Simulation summary

(001)-oriented SrTiO3/SrZrO3 perovskite superlattice, alternating 1 and 1 cation planes, zero stress
functional: r²SCAN+rVV10
remark: not checked against measurements
energy with respect to 0.5 SrTiO3 + 0.5 SrZrO3 in their perovskite phases: 72.3 meV per formula unit